Crystal & Symmetry & Method & Density of states N(E) averaged over approximately EF ± 0.2 eV [states/eV per atom] & Average Fermi velocity [10⁵ m/s] \\
\hline
L12 TiAl3 & Pm-3m & GW (G0W0@PBE) & 0.621 & 5.250 \\